DFT results

amorphous SiO2 with 4.1 OH/nm², (ethylcyclopentadienyl)(pyrrolyl)ruthenium adsorbed on a full inhibitor layer of (dimethylamino)trimethylsilane (bound by SiMe3(NMe2) + H* → SiC3H9* + C2H7N; 2.8 per nm²), less one molecule per cell,, supercell area of 1.45 nm²
functional: transition-state theory on optB88-vdW//r2SCAN+rVV10
remark: not checked against measurements; one patch of a glass that a learned potential made; the slab has a lower form; with estimated vibrations
Arrhenius E_des for intact molecular desorption at 250 °C: 0.85 eV
log10 of the rate coefficient for molecular desorption in s⁻¹ at 150 °C: 7.8
log10 of the rate coefficient for molecular desorption in s⁻¹ at 250 °C: 9.7
log10 of the rate coefficient for molecular desorption in s⁻¹ at 350 °C: 11.0

pristine (100) surface of TiN, MoCl5 adsorbed on a full inhibitor layer of pentanenitrile (bound by BuCN → C5H8N* + ½ H2; 2.8 per nm²), supercell area of 1.78 nm²
functional: r2SCAN+rVV10
remark: not checked against measurements
adsorption energy of the intact molecule, negative when bound: -3.78 eV

hydroxylated m-HfO2(-111) (2.3 terminal OH/nm², 2.3 bridging OH/nm²), reaction O-H* + MoCl5 → O-MoCl4* + HCl (with that O pulled off the surface), supercell area of 1.31 nm²
functional: r2SCAN+rVV10
remark: this method missed its lab check on barriers; a lower path may exist; other bonds change too
apparent activation energy relative to the separated reactants: -2.04 eV

amorphous Si3N4 with 4.3 NH2 and 4.3 NH per nm², carrying the product of N-H* + Ru(cymene)(chd) → N-Ru(cymene)(chd·H)*, reaction Ru(cymene)(chd·H)* + H2 → Ru(chd·H)(H2)* + cymene (with the co-reactant's H-H bond parted), supercell area of 1.16 nm²
functional: ωB97M-V//r2SCAN+rVV10
remark: not checked against measurements; a lower path may exist; crowded by its periodic images; its edge-sharing tetrahedra may be unusually reactive; one patch of a glass that a learned potential made; the reference surface relaxed to a lower form; the saddle covers only part of the step; the slab has a lower form; the surface rearranged as it relaxed
activation barrier from the adsorbed state: 0.86 eV
apparent activation energy relative to the separated reactants: 0.72 eV